First-principles data

When monoclinic Sr3ScHf2As6 (C2/m, no. 12) is calculated with r2SCAN+rVV10, the Sc 3d electron count per atom (filled states) is 1.7, the Hf 5d electron count per atom (filled states) is 2.7, the As 4s electron count per atom (filled states) is 1.7, the occupied As 4s band center relative to the Fermi level is -9.96 eV, the As 4p electron count per atom (filled states) is 4.2 and the occupied As 4p band center relative to the Fermi level is -1.87 eV.
When tetragonal Cu5AuGe2 (I4/mmm, no. 139) is calculated with r2SCAN, the L* is 83, the a* (CIELAB colour) is 11, the color parameter b* is 15 and the CIELAB chroma C* is 19.
We ran r2SCAN+U+rVV10 on C4H12CoO9 (Cc) and found that its elastic constant C46 is 5.1 GPa.
When monoclinic Ni3CoSe8 (C2/m, no. 12) is calculated with r2SCAN+rVV10, the free-carrier plasma energy without interband screening is 3.21 eV, the unscreened plasma energy (minimum over polarisation directions) is 2.84 eV, the lowest volume plasmon energy Ep is 21.18 eV, the plasmonic FOM (−Re ε/Im ε) at 633 nm is 0.12, the solar-weighted absorptance of an optically thick sample is 42 % and the visible light transmission (VLT) through a 10 nm film is 22 %.
When Zr4IrCu (I422) is calculated with r2SCAN, the elastic constant C11 is 182 GPa, the elastic constant C12 is 143 GPa, the elastic constant C13 is 94.1 GPa, the elastic constant C33 is 176 GPa, the elastic constant C44 is 31.3 GPa and the elastic constant C66 is 18.4 GPa.
We ran r2SCAN shifted to the HSE06 gap on orthorhombic ordered Mg0.75Hg0.25S (Pmn2_1, no. 31) and found that its direct absorption onset at α = 1 μm⁻¹ is 3.26 eV, its theoretical absorption threshold measured from the band-gap energy is 0.04 eV, its direct absorption onset at α = 10 μm⁻¹ is 3.91 eV, its coefficient of direct absorption for 589 nm light is 0.00 per μm and its ideal PCE at 0.5 μm absorber thickness (direct transitions only) is 2.5 %.
When Sr3Zn3Si (C2/m) is calculated with r2SCAN, the free-carrier plasma energy without interband screening is 2.67 eV, the unscreened plasma energy (minimum over polarisation directions) is 1.79 eV, the lowest volume plasmon energy Ep is 10.98 eV, the plasmonic FOM (−Re ε/Im ε) at 633 nm is 0.08, the solar-weighted absorptance of an optically thick sample is 47 % and the visible light transmission (VLT) through a 10 nm film is 38 %.
When tetragonal Ta4Ru5Al (P4/mmm, no. 123) is calculated with r2SCAN, the net magnetic moment μ is 0.1 Bohr magnetons per atom.